formula	symmetry	method	misfit strain for the best simple symmetry-preserving match to MgAl2O4(001) [%]
Ni6Co3Fe2Mn7	P4/mmm, no. 123	r2SCAN	1.1